Simulation summary

compound & case & theory & remark & result \\
\hline
V_O defect in amorphous In-Ga-Zn oxide, In/Ga/Zn = 3/1/1 & 168-atom sample no. 3 & HSE & a learned potential made the glass; not checked against measurements; the RPA puts such levels lower in energy & energy of the conduction band minimum relative to the (+2/0) transition level, between each charge state's most favourable site -0.24 eV \\
a-InGaZnO$_4$ at a low density of 5.24 g/cm³ & O atom (bonded to 2 In and 1 Ga at 1.87 to 2.15 Å), defect-free, quenched sample 6 & r²SCAN & such values missed their lab check; a learned potential made the glass & ¹⁷O NMR quadrupolar coupling parameter C_Q 4.22 MHz; η (EFG) 0.87 \\
Cl-covered Si(001)-2×1 with rebonded SB steps & reaction Si2H6(g) + Cl* → SiH3* + SiH3Cl(g) (exchange with a surface group; the two bonds swap partners) at a surface Si atom that is rebonded to a step, 4.73 nm² cell & rev-vdW-DF2//r2SCAN+rVV10 & not checked against measurements & E$_{ads}$ before reaction (negative = bound) -0.30 eV \\
Al-doped ferroelectric orthorhombic HfO$_2$ (Pca2_1, 12.5% of cation sites) with charge-compensating vacancies on 3.12% of the O sites and the dopants successively filling adjacent cation planes perpendicular to the a axis & stress-free, Hf28Al4O62 cell, single domain, axis 1 the long one and 3 along the polarization as counted from fluorite & LDA & not checked against measurements & piezoelectric coefficient e$_{33}$ -3.04 C/m²; piezoelectric coefficient e$_{31}$ -2.41 C/m²; piezoelectric coefficient e$_{32}$ -2.13 C/m²; piezoelectric coefficient e$_{15}$ -0.53 C/m²; piezoelectric coefficient e$_{24}$ 0.64 C/m² \\
gas-phase dissociative ionization e⁻ + AlMe(Me-amd) → AlMe + Me-amd⁺ (rearranged) + 2 e⁻ & Me-amd: N,N'-dimethylacetamidinato & CCSD(T)//ωB97X-D3(BJ) & not checked against measurements & thermochemical threshold at 0 K 11.61 eV \\
the reaction Ir(CH3C(O)CHC(CH2)O)(acac)* → Ir(acac)* + CH3C(O)CHC(CH2)O* on Al/Ir-terminated IrAl(110) & acac: acetylacetonate & optB88-vdW//rev-vdW-DF2 & this method puts whole depositions too far uphill & reaction energy with each species adsorbed separately -0.10 eV \\
a 5-layer stack of BN in Ab Ca Ab Ba Ac stacking & sites lettered from the bottom, anions in capitals & r2SCAN+rVV10 & not checked against measurements & CBM at M vs. vacuum (top surface) -1.098 eV; fraction of the CBM probability density in layer 1 from the bottom 3 %; fraction of the CBM probability density in layer 2 from the bottom 14 %; fraction of the CBM probability density in layer 3 from the bottom 34 %; fraction of the CBM probability density in layer 4 from the bottom 36 %; fraction of the CBM probability density in layer 5 from the bottom 13 % \\
NH$_2$/NH-terminated β-Si$_3$N$_4$(0001) (6.0 NH$_2$ nm⁻², 6.0 NH nm⁻²) & band of the free N-H stretch of hydrogen-bonded NH2 bonded to Hf and Si (one mode per cell) at the reacting site after the step N-H* + Hf(OMe)4 → N-Hf(OMe)3* + MeOH, 1.5 nm² cell & r2SCAN+rVV10 & not checked against measurements; the product may have lower forms & IR band intensity per simulation cell (electric field along the surface normal) 0.1 km/mol \\
zinc-blende Ge$_{0.5}$Si$_{0.5}$ & Ba$_{\mathrm{Si}}$ defect & r2SCAN with HSE06 band edges & a further charge may be stable & highest thermodynamically stable charge state 0.00 e \\
polar o-Hf$_{0.5}$Zr$_{0.5}$O$_2$ co-doped on the cation sublattice with Al (3.12%) and Ta (3.12%) & stress-free, one quasi-random Hf15Zr15AlTaO64 cell & GGA-PBEsol & - & average clamped static dielectric constant 24.6; static relative permittivity ε$_r$ along the long axis a at constant strain 21.2; static dielectric constant along b at fixed strain 27.1; ε$_{cc}$(0) at fixed strain, c being the polar axis 25.5 \\
SiON wet-etch step in which OH⁻ cleaves the Si-N bond of the model cluster Si(NHSiH$_3$)(OSiH$_3$)(OH)-NHSiH$_3$ in water & 3 further explicit waters, etchant at 1 mol/L, associative path & LC-ωPBE-D3(BJ)/SMD//B3LYP-D4 & this method missed its lab check; in ωB97M-V/SMD it lies below a neighboring minimum, so is no barrier from that side & relative Gibbs energy of TS3 (Si-N scission, 25 °C, separated reactants = 0) 38.6 kJ mol⁻¹ \\
Si-O bond cleavage in Si(OH)$_3$-OH by HCl in aqueous solution & 3 further explicit waters, etchant at 1 mol/L, its parts already together, an alternative to the lowest path found, direct path with no adduct & ωB97M-V/C-PCM//B3LYP-D4 & this method missed its lab check & effective activation Gibbs energy at 25 °C (maximum rise above the lowest preceding minimum, reactants included) 68.8 kJ mol⁻¹ \\
additional H atom in a-TiN & in one cell, at the highest saddle of the easiest endless path, with nearby atoms N 1.31, N 1.37, Ti 2.07, Ti 2.13, Ti 2.36, Ti 2.54, Ti 2.58 Å away, without zero-point energy & PBEsol on rescaled r2SCAN geometries & not checked against measurements; for H in metallic glasses such barriers are mostly above the measured ones; a learned potential made the glass & permeation activation energy (per atom, referenced to gas-phase H$_2$) 1.06 eV; diffusion energy barrier 1.92 eV \\
gas-phase dissociative electron attachment e⁻ + BF3(PMe3) → BF2(PMe3) + F⁻ & - & B2GP-PLYP-D3(BJ)//ωB97X-D3(BJ) & not checked against measurements & thermochemical threshold at 0 K 3.56 eV \\
the reaction Al(C2H5)3Cl* + TiCpCl2* → Ti(C2H5)CpCl2* + Al(C2H5)2Cl* on Al-terminated γ-TiAl(110) & - & r2SCAN+rVV10//rev-vdW-DF2 & this method puts whole depositions too far uphill; the energy of spin polarization is rev-vdW-DF2's; the slab's lower magnetic state isn't used & reaction energy with each species adsorbed separately 0.02 eV \\
α-In$_2$Se$_3$-like monolayer In$_2$S$_3$ & at +2% biaxial strain, relaxed from a polar start, fourfold metal below and sixfold above & GGA-PBEsol & not checked against measurements & valence-band maximum (VBM) vs. vacuum above the slab -7.097 eV; E$_{CBM}$ − E$_{vac}$ (top side) -6.008 eV \\